Calculated properties

ZrGeO4 (I41/a), (001) slab, slab: large / the study of adsorption in HSE06+D4 (starting from r2SCAN's structures) / adsorption energy of NH3 by HSE06+D4 -1.13 eV
Ca3Al2O6 (I4/mmm) / DFT-r2SCAN / bulk modulus 150 GPa